We ran PBEsol on P substituting for O (3-fold site) in M-type LuTaO4 (C2/c) (1 in 16) and found that its net spin moment of the cell is 1 μB and its largest spin moment on one atom is 0.399 μB.

We ran PBEsol on a (101)-oriented surface of scheelite-type CaMoO4 (film thickness 4.7 Å) and found that its ionization energy is 7.29 eV.

We ran HSE06 on a (311)-oriented surface of L1₂-ordered Pt3Ag (film thickness 3.6 Å) (remark: doubtful) and found that its density of states within about 0.2 eV of the Fermi level is 0.563 states/eV per atom.

We ran HSE06 on Ba2In3GaO8 (R-3m, #166) and found that its calculated band gap is 2.91 eV.